AgGaHf [#187] by r2SCAN -> magnetization M 0.00 μB/atom
Bi₂S₃Sb₂ [#166] by r2SCAN+D4 -> magnetization M 0.00 μB/atom
Na5AgO4 [C2/m] by r2SCAN -> magnetization M 0.00 μB/atom
Co₂Nb₄Se₁₃ [#12] by r2SCAN+rVV10 -> magnetization M 0.00 μB/atom